[LDA] B11 TiAg (P4/nmm), Bi substituting for Ti, 1 in 16 (remark: doubtful: it includes the strain energy of another functional's geometry): ΔE_sub = 0.77 eV
[MS1] Ta₂PdC (R3̄m), neutral Pd on the Ta site, 28-atom supercell: D(E) averaged from about 0.4 eV below to about 0.4 eV above EF = 0.508 states/eV per atom
[HISS] (001) Pd₂Ni surface (Immm), 12.2 Å slab: D(E) averaged from about 0.2 eV below to about 0.2 eV above EF = 0.266 states/eV per atom, electron spin polarization in an energy window around EF = -23.45 %
[HSE06] SrCuS2 (Cmcm), (001) surface, 4.5 Å film (remark: doubtful: it includes the strain energy of another functional's geometry): specific surface energy = 0.51 J m-2
[BLYP] (110) La₂PdZn surface (P2₁/m), 10.6 Å slab: theoretical energy band gap = 0.00 eV
[EV93] ZnPbSe₂ (P4/mmm) (remark: doubtful): 589 nm refractive index = 4.444
[PBEsol] Sr₂AuAl (R3m) (remark: without LO-TO splitting): highest-frequency Γ mode without LO–TO splitting = 265 cm⁻¹
[DD-RSH-CAM] lead metastannate (C2/c), N incorporated on the O sublattice (site 1 of 3), 1 of 24 replaced: theoretical energy separation between the highest filled and lowest empty states = 2.384 eV, cell spin magnetic moment = 1 μB, maximum site-projected spin moment = 0.563 μB